Simulation summary

Ba2CuAg3O4 [C2/m] (-1.2% biaxial strain in the (001) plane) was studied in r2SCAN meta-GGA, where its cell volume per atom equals 17.8 Å³/atom.

Ag4 Ni7 [C2/m, No. 12] was studied in DFT (PBEsol), where its cell volume per atom equals 12.7 Å³/atom.

SrZrIrAl [F-43m] was studied in MACE-MPA-0 (machine-learned potential), where its cell volume per atom equals 19.4 Å³/atom.

Within DFT-LDA, Al4 Li1 Mg1 [F$\bar{4}$3m, No. 216] is found to have a cell volume per atom of 17.9 Å³/atom.

Within r2SCAN meta-GGA, WSi4C5 [R3m] is found to have a cell volume per atom of 10.9 Å³/atom.

Ag2 Pt6 Zn1 [Fmmm, No. 69] was studied in HISS, where its cell volume per atom equals 15.3 Å³/atom.

Within PET-MAD-S 1.6 (machine-learned potential), Mg4SSe2Te [R3m] is found to have a cell volume per atom of 27.1 Å³/atom.

Within DFT (PBEsol), Hg2Be3SSe4 [R3m] is found to have a cell volume per atom of 20.7 Å³/atom.